r²SCAN predicts that the 15 O atoms (those within 4 Å of the defect) at an O vacancy holding one H (charge -1; as H on metal; the missing O was bonded to 2 In and 2 Ga; nearest metals Ga at 1.6 Å, Ga at 1.7 Å, In at 2.5 Å, In at 2.9 Å and In at 3.5 Å) in In-Ga-Zn oxide (amorphous, 3:2:1 metal atomic ratio) (remark: not checked against measurements; a learned potential made the glass; metals trap two of the electrons, and in HSE06 such forms are almost never as stable as charge +1; includes a lasting rearrangement of the glass; without the cell's charged background, about 0.2 eV higher per unit of positive charge) has an average initial-state O 1s core-level binding energy shift relative to the same atoms in the defect-free structure of 0.06 eV.
r²SCAN predicts that Zn-vacancy-assisted migration of Zn-site Al in zinc-blende ZnS [F-43m, No. 216] (path: the lowest for long-range travel, charge -1) (remark: it may have changed its form; not checked against measurements) has a lowest migration barrier over all orientations under +2% biaxial strain in the (001) plane of 1.424 eV.
r²SCAN+rVV10 gives W(CO)6 adsorbate on a bare m-HfO2(001) slab (intact molecule, surface coverage 0.95 nm^-2) (remark: the surface is metastable, as it has a lower form; a bond of the surface opens) an adsorbate net charge from Bader analysis of -0.14 e and an adsorption-induced vacuum level shift of 0.40 eV.
r²SCAN+rVV10 gives a bilayer of α-In2Se3-type Al2Se3 (fourfold side up) on α-In2Se3-type Al2Se3 (fourfold side down) in AbBcA CaBbC stacking (stacking listed bottom to top, anions in uppercase) (remark: not checked against measurements) a valence band maximum at 0.24 of the way from Γ to M relative to the upper vacuum level of -4.882 eV, a contribution of layer 1 from the bottom to the valence band maximum of 50 %, a contribution of layer 2 from the bottom to the valence band maximum of 50 %, a CBM energy at the M point referenced to the top-surface vacuum level of -2.954 eV, a fraction of the CBM state localized on layer 1 from the bottom of 50 % and a fraction of the CBM state localized on layer 2 from the bottom of 50 %.